Calculated properties

According to r²SCAN shifted to the HSE06 gap, tetragonal CsScO2 (I-42d) has an absorption threshold for vertical transitions at α = 1 μm⁻¹ of 6.00 eV, a calculated blueshift of the absorption onset from the bandgap of 0.77 eV, an absorption threshold for vertical transitions at α = 10 μm⁻¹ of 6.19 eV, a direct-transition absorption coefficient α(589 nm) of 0.00 per μm and a theoretical maximum power conversion efficiency of a 0.5 μm thick solar cell from direct absorption of 0.0 %.
According to r²SCAN shifted to the HSE06 gap, rhombohedral Ba2NdSbO6 (R-3) (remark: 4f levels left out) has an absorption threshold for vertical transitions at α = 1 μm⁻¹ of 6.27 eV, a calculated blueshift of the absorption onset from the bandgap of 0.54 eV, an absorption threshold for vertical transitions at α = 10 μm⁻¹ of 6.56 eV, a direct-transition absorption coefficient α(589 nm) of 0.00 per μm and a theoretical maximum power conversion efficiency of a 0.5 μm thick solar cell from direct absorption of 0.0 %.
At the r²SCAN shifted to the HSE06 gap level, trigonal YSiBO5 (P3121) shows an absorption threshold for vertical transitions at α = 1 μm⁻¹ of 6.83 eV, a calculated blueshift of the absorption onset from the bandgap of 0.09 eV, an absorption threshold for vertical transitions at α = 10 μm⁻¹ of 7.96 eV, a direct-transition absorption coefficient α(589 nm) of 0.00 per μm and a theoretical maximum power conversion efficiency of a 0.5 μm thick solar cell from direct absorption of 0.0 %.
At the r²SCAN+U+rVV10 shifted to the HSE06 gap level, tetragonal Rb2CrCl5 (P4/mmm) shows an absorption threshold for vertical transitions at α = 1 μm⁻¹ of 3.49 eV, a calculated blueshift of the absorption onset from the bandgap of 0.52 eV, an absorption threshold for vertical transitions at α = 10 μm⁻¹ of 3.81 eV, a direct-transition absorption coefficient α(589 nm) of 0.00 per μm and a theoretical maximum power conversion efficiency of a 0.5 μm thick solar cell from direct absorption of 1.3 %.
At the r²SCAN+rVV10 shifted to the HSE06 gap level, monoclinic H2BOF3·H2O (P21/c) shows an absorption threshold for vertical transitions at α = 1 μm⁻¹ of 9.78 eV, a calculated blueshift of the absorption onset from the bandgap of 0.20 eV, an absorption threshold for vertical transitions at α = 10 μm⁻¹ of 10.70 eV, a direct-transition absorption coefficient α(589 nm) of 0.00 per μm and a theoretical maximum power conversion efficiency of a 0.5 μm thick solar cell from direct absorption of 0.0 %.
At the r²SCAN+rVV10 shifted to the HSE06 gap level, tetragonal CsBa2SnS4Cl (I4/mcm) shows an absorption threshold for vertical transitions at α = 1 μm⁻¹ of 3.91 eV, a calculated blueshift of the absorption onset from the bandgap of 0.54 eV, an absorption threshold for vertical transitions at α = 10 μm⁻¹ of 4.16 eV, a direct-transition absorption coefficient α(589 nm) of 0.00 per μm and a theoretical maximum power conversion efficiency of a 0.5 μm thick solar cell from direct absorption of 0.1 %.
At the r²SCAN shifted to the HSE06 gap level, rhombohedral ScIrF6 (R-3) shows an absorption threshold for vertical transitions at α = 1 μm⁻¹ of 4.35 eV, a calculated blueshift of the absorption onset from the bandgap of 0.11 eV, an absorption threshold for vertical transitions at α = 10 μm⁻¹ of 5.72 eV, a direct-transition absorption coefficient α(589 nm) of 0.00 per μm and a theoretical maximum power conversion efficiency of a 0.5 μm thick solar cell from direct absorption of 0.0 %.
At the r²SCAN shifted to the HSE06 gap level, tetragonal Mg2NH (I41/amd) shows an absorption threshold for vertical transitions at α = 1 μm⁻¹ of 3.73 eV, a calculated blueshift of the absorption onset from the bandgap of 0.01 eV, an absorption threshold for vertical transitions at α = 10 μm⁻¹ of 4.15 eV, a direct-transition absorption coefficient α(589 nm) of 0.00 per μm and a theoretical maximum power conversion efficiency of a 0.5 μm thick solar cell from direct absorption of 0.4 %.
According to r²SCAN+rVV10 shifted to the HSE06 gap, triclinic C14H15N3O4S (P-1) has an absorption threshold for vertical transitions at α = 1 μm⁻¹ of 2.93 eV, a calculated blueshift of the absorption onset from the bandgap of 0.14 eV, an absorption threshold for vertical transitions at α = 10 μm⁻¹ of 4.07 eV, a direct-transition absorption coefficient α(589 nm) of 0.00 per μm and a theoretical maximum power conversion efficiency of a 0.5 μm thick solar cell from direct absorption of 5.0 %.
At the r²SCAN+rVV10 shifted to the HSE06 gap level, monoclinic Cs2GeH4 (P21/m) shows an absorption threshold for vertical transitions at α = 1 μm⁻¹ of 3.16 eV, a calculated blueshift of the absorption onset from the bandgap of 0.13 eV, an absorption threshold for vertical transitions at α = 10 μm⁻¹ of 4.14 eV, a direct-transition absorption coefficient α(589 nm) of 0.00 per μm and a theoretical maximum power conversion efficiency of a 0.5 μm thick solar cell from direct absorption of 2.8 %.
According to r²SCAN shifted to the HSE06 gap, monoclinic ordered In0.5Ga0.5F2 (C2/c) has an absorption threshold for vertical transitions at α = 1 μm⁻¹ of 3.65 eV, a calculated blueshift of the absorption onset from the bandgap of 0.78 eV, an absorption threshold for vertical transitions at α = 10 μm⁻¹ of 3.89 eV, a direct-transition absorption coefficient α(589 nm) of 0.00 per μm and a theoretical maximum power conversion efficiency of a 0.5 μm thick solar cell from direct absorption of 1.4 %.
According to r²SCAN+rVV10 shifted to the HSE06 gap, MoO3 (Pc) has an absorption threshold for vertical transitions at α = 1 μm⁻¹ of 3.79 eV, a calculated blueshift of the absorption onset from the bandgap of 0.12 eV, an absorption threshold for vertical transitions at α = 10 μm⁻¹ of 4.31 eV, a direct-transition absorption coefficient α(589 nm) of 0.00 per μm and a theoretical maximum power conversion efficiency of a 0.5 μm thick solar cell from direct absorption of 0.3 %.
At the r²SCAN+U+rVV10 shifted to the HSE06 gap level, monoclinic ZnMn2Cl6 (C2/c) shows an absorption threshold for vertical transitions at α = 1 μm⁻¹ of 5.18 eV, a calculated blueshift of the absorption onset from the bandgap of 0.25 eV, an absorption threshold for vertical transitions at α = 10 μm⁻¹ of 5.89 eV, a direct-transition absorption coefficient α(589 nm) of 0.00 per μm and a theoretical maximum power conversion efficiency of a 0.5 μm thick solar cell from direct absorption of 0.0 %.
At the r²SCAN shifted to the HSE06 gap level, monoclinic Ca3Er2UN6 (C2/m) (remark: 4f levels left out) shows an absorption threshold for vertical transitions at α = 1 μm⁻¹ of 2.83 eV, a calculated blueshift of the absorption onset from the bandgap of 0.07 eV, an absorption threshold for vertical transitions at α = 10 μm⁻¹ of 3.01 eV, a direct-transition absorption coefficient α(589 nm) of 0.00 per μm and a theoretical maximum power conversion efficiency of a 0.5 μm thick solar cell from direct absorption of 6.4 %.
According to r²SCAN shifted to the HSE06 gap, trigonal K2LiIrH6 (P-3m1) has an absorption threshold for vertical transitions at α = 1 μm⁻¹ of 4.94 eV, a calculated blueshift of the absorption onset from the bandgap of 0.30 eV, an absorption threshold for vertical transitions at α = 10 μm⁻¹ of 5.98 eV, a direct-transition absorption coefficient α(589 nm) of 0.00 per μm and a theoretical maximum power conversion efficiency of a 0.5 μm thick solar cell from direct absorption of 0.0 %.
According to r²SCAN shifted to the HSE06 gap, trigonal KNaSeO3 (P-3m1) has an absorption threshold for vertical transitions at α = 1 μm⁻¹ of 5.86 eV, a calculated blueshift of the absorption onset from the bandgap of 0.21 eV, an absorption threshold for vertical transitions at α = 10 μm⁻¹ of 5.98 eV, a direct-transition absorption coefficient α(589 nm) of 0.00 per μm and a theoretical maximum power conversion efficiency of a 0.5 μm thick solar cell from direct absorption of 0.0 %.
At the r²SCAN+U shifted to the HSE06 gap level, tetragonal NaMnInF6 (P42nm) shows an absorption threshold for vertical transitions at α = 1 μm⁻¹ of 4.99 eV, a calculated blueshift of the absorption onset from the bandgap of 0.77 eV, an absorption threshold for vertical transitions at α = 10 μm⁻¹ of 6.06 eV, a direct-transition absorption coefficient α(589 nm) of 0.00 per μm and a theoretical maximum power conversion efficiency of a 0.5 μm thick solar cell from direct absorption of 0.0 %.
According to r²SCAN shifted to the HSE06 gap, rhombohedral barium tetrafluorostannate (BaSnF4) (R-3m) has an absorption threshold for vertical transitions at α = 1 μm⁻¹ of 5.12 eV, a calculated blueshift of the absorption onset from the bandgap of 0.24 eV, an absorption threshold for vertical transitions at α = 10 μm⁻¹ of 5.21 eV, a direct-transition absorption coefficient α(589 nm) of 0.00 per μm and a theoretical maximum power conversion efficiency of a 0.5 μm thick solar cell from direct absorption of 0.0 %.
At the r²SCAN+rVV10 shifted to the HSE06 gap level, trigonal MgCd5P2Cl6 (P-3m1) shows an absorption threshold for vertical transitions at α = 1 μm⁻¹ of 3.39 eV, a calculated blueshift of the absorption onset from the bandgap of 0.16 eV, an absorption threshold for vertical transitions at α = 10 μm⁻¹ of 4.35 eV, a direct-transition absorption coefficient α(589 nm) of 0.00 per μm and a theoretical maximum power conversion efficiency of a 0.5 μm thick solar cell from direct absorption of 1.6 %.
According to r²SCAN+rVV10 shifted to the HSE06 gap, orthorhombic CsNa2CuBr4 (Cmcm) has an absorption threshold for vertical transitions at α = 1 μm⁻¹ of 4.03 eV, a calculated blueshift of the absorption onset from the bandgap of 0.09 eV, an absorption threshold for vertical transitions at α = 10 μm⁻¹ of 4.80 eV, a direct-transition absorption coefficient α(589 nm) of 0.00 per μm and a theoretical maximum power conversion efficiency of a 0.5 μm thick solar cell from direct absorption of 0.0 %.
According to r²SCAN shifted to the HSE06 gap, trigonal Cs3MgZn2F9 (P-3m1) has an absorption threshold for vertical transitions at α = 1 μm⁻¹ of 7.50 eV, a calculated blueshift of the absorption onset from the bandgap of 0.29 eV, an absorption threshold for vertical transitions at α = 10 μm⁻¹ of 8.10 eV, a direct-transition absorption coefficient α(589 nm) of 0.00 per μm and a theoretical maximum power conversion efficiency of a 0.5 μm thick solar cell from direct absorption of 0.0 %.
According to r²SCAN shifted to the HSE06 gap, monoclinic BaSrCe2O6 (P21/m) has an absorption threshold for vertical transitions at α = 1 μm⁻¹ of 4.42 eV, a calculated blueshift of the absorption onset from the bandgap of 0.25 eV, an absorption threshold for vertical transitions at α = 10 μm⁻¹ of 4.61 eV, a direct-transition absorption coefficient α(589 nm) of 0.00 per μm and a theoretical maximum power conversion efficiency of a 0.5 μm thick solar cell from direct absorption of 0.0 %.
According to r²SCAN shifted to the HSE06 gap, Ca4MgSi2N6 (Fddd) has an absorption threshold for vertical transitions at α = 1 μm⁻¹ of 4.07 eV, a calculated blueshift of the absorption onset from the bandgap of 0.43 eV, an absorption threshold for vertical transitions at α = 10 μm⁻¹ of 4.36 eV, a direct-transition absorption coefficient α(589 nm) of 0.00 per μm and a theoretical maximum power conversion efficiency of a 0.5 μm thick solar cell from direct absorption of 0.0 %.
According to r²SCAN shifted to the HSE06 gap, monoclinic Ca2ScSbO6 (P21/c) has an absorption threshold for vertical transitions at α = 1 μm⁻¹ of 6.20 eV, a calculated blueshift of the absorption onset from the bandgap of 0.42 eV, an absorption threshold for vertical transitions at α = 10 μm⁻¹ of 6.51 eV, a direct-transition absorption coefficient α(589 nm) of 0.00 per μm and a theoretical maximum power conversion efficiency of a 0.5 μm thick solar cell from direct absorption of 0.0 %.
According to r²SCAN shifted to the HSE06 gap, trigonal LiAgSnCl6 (P-31c) has an absorption threshold for vertical transitions at α = 1 μm⁻¹ of 3.42 eV, a calculated blueshift of the absorption onset from the bandgap of 0.46 eV, an absorption threshold for vertical transitions at α = 10 μm⁻¹ of 3.53 eV, a direct-transition absorption coefficient α(589 nm) of 0.00 per μm and a theoretical maximum power conversion efficiency of a 0.5 μm thick solar cell from direct absorption of 1.8 %.
At the r²SCAN shifted to the HSE06 gap level, monoclinic KDy(SO4)2·H2O (P21/c) (remark: 4f levels left out) shows an absorption threshold for vertical transitions at α = 1 μm⁻¹ of 7.82 eV, a calculated blueshift of the absorption onset from the bandgap of 0.21 eV, an absorption threshold for vertical transitions at α = 10 μm⁻¹ of 8.60 eV, a direct-transition absorption coefficient α(589 nm) of 0.00 per μm and a theoretical maximum power conversion efficiency of a 0.5 μm thick solar cell from direct absorption of 0.0 %.
At the r²SCAN shifted to the HSE06 gap level, hexagonal aluminum iodate (Al(IO3)3) (P63) shows an absorption threshold for vertical transitions at α = 1 μm⁻¹ of 5.06 eV, a calculated blueshift of the absorption onset from the bandgap of 0.12 eV, an absorption threshold for vertical transitions at α = 10 μm⁻¹ of 5.19 eV, a direct-transition absorption coefficient α(589 nm) of 0.00 per μm and a theoretical maximum power conversion efficiency of a 0.5 μm thick solar cell from direct absorption of 0.0 %.
At the r²SCAN+U shifted to the HSE06 gap level, MnSO4 (C2/c) shows an absorption threshold for vertical transitions at α = 1 μm⁻¹ of 5.71 eV, a calculated blueshift of the absorption onset from the bandgap of 0.61 eV, an absorption threshold for vertical transitions at α = 10 μm⁻¹ of 7.19 eV, a direct-transition absorption coefficient α(589 nm) of 0.00 per μm and a theoretical maximum power conversion efficiency of a 0.5 μm thick solar cell from direct absorption of 0.0 %.
At the r²SCAN shifted to the HSE06 gap level, tetragonal gadolinium thiophosphate (GdPS4) (I41/acd) shows an absorption threshold for vertical transitions at α = 1 μm⁻¹ of 3.36 eV, a calculated blueshift of the absorption onset from the bandgap of 0.07 eV, an absorption threshold for vertical transitions at α = 10 μm⁻¹ of 3.92 eV, a direct-transition absorption coefficient α(589 nm) of 0.00 per μm and a theoretical maximum power conversion efficiency of a 0.5 μm thick solar cell from direct absorption of 1.9 %.
According to r²SCAN shifted to the HSE06 gap, Hg2P2O7·2H2O (P-1) has an absorption threshold for vertical transitions at α = 1 μm⁻¹ of 4.31 eV, a calculated blueshift of the absorption onset from the bandgap of 0.54 eV, an absorption threshold for vertical transitions at α = 10 μm⁻¹ of 5.50 eV, a direct-transition absorption coefficient α(589 nm) of 0.00 per μm and a theoretical maximum power conversion efficiency of a 0.5 μm thick solar cell from direct absorption of 0.0 %.
According to r²SCAN shifted to the HSE06 gap, trigonal potassium yttrium tetrafluoride (KYF4) (P31) has an absorption threshold for vertical transitions at α = 1 μm⁻¹ of 9.32 eV, a calculated blueshift of the absorption onset from the bandgap of 0.16 eV, an absorption threshold for vertical transitions at α = 10 μm⁻¹ of 10.16 eV, a direct-transition absorption coefficient α(589 nm) of 0.00 per μm and a theoretical maximum power conversion efficiency of a 0.5 μm thick solar cell from direct absorption of 0.0 %.
According to r²SCAN+rVV10 shifted to the HSE06 gap, orthorhombic RbMgPO4·6H2O (Pmn21) has an absorption threshold for vertical transitions at α = 1 μm⁻¹ of 7.97 eV, a calculated blueshift of the absorption onset from the bandgap of 1.28 eV, an absorption threshold for vertical transitions at α = 10 μm⁻¹ of 8.42 eV, a direct-transition absorption coefficient α(589 nm) of 0.00 per μm and a theoretical maximum power conversion efficiency of a 0.5 μm thick solar cell from direct absorption of 0.0 %.